DFT results

According to PBE0, Ba2HfTiO6 (No. 123) (remark: doubtful: it includes the strain energy of another functional's geometry) has an energy relative to the Pmm2 order of 8.655 meV/atom.
According to HSE06, InGaPSb (No. 46) (remark: doubtful: it includes the strain energy of another functional's geometry) has an energy relative to the Pmm2 order of 3.399 meV/atom.
According to MACE-MPA-0+D3(BJ) (machine-learned potential), ordered MoS1.5Se0.5 (No. 11) has an energy relative to the Pmm2 order of 1.914 meV/atom.
At the r²SCAN level, ordered InSb0.5As0.5 (No. 115) (P-4m2-type order, 22% pairs of dissimilar atoms) (remark: doubtful: it includes the strain energy of another functional's geometry) shows an energy relative to the Pmm2 order of -2.691 meV/atom.
According to PBE, GaAlPSb (I-4m2) (remark: doubtful: it includes the strain energy of another functional's geometry) has an energy relative to the Pmm2 order of 0.067 meV/atom.
According to PET-OMat-S+D3(BJ) (machine-learned potential), ordered WS1.5Se0.5 (No. 10) has an energy relative to the Pmm2 order of -2.298 meV/atom.
According to PBE, Ba2ScTaO6 (No. 123) (P4/mmm-type order, 67% pairs of dissimilar atoms) (remark: doubtful: it includes the strain energy of another functional's geometry) has an energy relative to the Pmm2 order of -37.41 meV/atom.
At the MACE-MPA-0 (machine-learned potential) level, NbVN2 (No. 44) shows an energy relative to the Pmm2 order of 1.729 meV/atom.
At the LDA level, ordered InP0.25As0.75 (No. 38) shows an energy relative to the Pmm2 order of 1.596 meV/atom.
At the PBEsol level, Sr2HfTiO6 (No. 123) (remark: doubtful: the cells may differ in a second way, such as a distortion that only some of them made, so their differences needn't come from the stated change) shows an energy relative to the Pmm2 order of 0.645 meV/atom.
At the PET-OMat-S (machine-learned potential) level, ordered Ta0.5Nb0.5P (No. 26) shows an energy relative to the Pmm2 order of -0.176 meV/atom.
According to GFN1-xTB (tight binding), InAl3P2As2 (No. 42) has an energy relative to the Pmm2 order of -23.25 meV/atom.
At the MS2 level, BaSrZr2O6 (No. 38) (remark: doubtful: it includes the strain energy of another functional's geometry) shows an energy relative to the Pmm2 order of -3.621 meV/atom.
At the GFN1-xTB (tight binding) level, Ga3AlAsP2Sb (No. 6) shows an energy relative to the Pmm2 order of 1.045 meV/atom.
According to LDA, InGaAl2N4 (No. 6) (remark: doubtful: it includes the strain energy of another functional's geometry) has an energy relative to the Pmm2 order of 1.490 meV/atom.
According to r²SCAN, KLaTi2O6 (P4/mmm) (remark: doubtful: it includes the strain energy of another functional's geometry) has an energy relative to the Pmm2 order of 18.51 meV/atom.
At the PBEsol level, InGaAsSb (No. 119) shows an energy relative to the Pmm2 order of 3.380 meV/atom.
According to PBEsol, HgCdSeTe (No. 119) has an energy relative to the Pmm2 order of -1.433 meV/atom.
At the LDA (VWN) level, Sc2InGaN4 (No. 69) (remark: doubtful: it includes the strain energy of another functional's geometry) shows an energy relative to the Pmm2 order of 6.096 meV/atom.
According to SevenNet-l3i5 (machine-learned potential), Nb2CN (No. 47) (P4/mmm ordered phase) has an energy relative to the Pmm2 order of 23.65 meV/atom.
According to PBEsol, Ga4PAs3 (Pc) has an energy relative to the Pmm2 order of 0.000 meV/atom.
At the PBE level, InGaAl2P3As (Amm2) (Amm2 order with 50% unlike pairs) shows an energy relative to the Pmm2 order of 12.70 meV/atom.
At the PBE+D3(BJ) level, Pb2ZrGeO6 (No. 107) (Amm2-type order, 100% pairs of dissimilar atoms) shows an energy relative to the Pmm2 order of -31.23 meV/atom.
According to rev-vdW-DF2, AlPb2NbO6 (No. 38) (Amm2-type order, 67% pairs of dissimilar atoms) (remark: doubtful: it includes the strain energy of another functional's geometry) has an energy relative to the Pmm2 order of 15.07 meV/atom.
At the PBEsol level, Ba2TiSnO6 (No. 225) shows an energy relative to the Pmm2 order of -10.79 meV/atom.
At the vdW-DF-cx level, In2AlGaAs3Sb (No. 38) (Amm2-type order, 100% pairs of dissimilar atoms) (remark: doubtful: it includes the strain energy of another functional's geometry) shows an energy relative to the Pmm2 order of 8.950 meV/atom.
At the PBE level, In4PAs2Sb (No. 6) shows an energy relative to the Pmm2 order of 4.282 meV/atom.
At the r2SCAN+rVV10 level, Pb4SSeTe2 (No. 5) (remark: doubtful: it includes the strain energy of another functional's geometry) shows an energy relative to the Pmm2 order of 8.600 meV/atom.
According to MACE-MPA-0 (machine-learned potential), BaSrTi2O6 (No. 107) has an energy relative to the Pmm2 order of 6.693 meV/atom.
At the PW91 level, ordered Ga0.75Al0.25As (No. 42) (remark: doubtful: it includes the strain energy of another functional's geometry) shows an energy relative to the Pmm2 order of 0.419 meV/atom.
According to LAK, In4P2AsSb (No. 5) (remark: doubtful: it includes the strain energy of another functional's geometry) has an energy relative to the Pmm2 order of 0.807 meV/atom.
At the r2SCAN+rVV10 level, Mg4SSeTe2 (No. 39) (remark: doubtful: it includes the strain energy of another functional's geometry) shows an energy relative to the Pmm2 order of -15.91 meV/atom.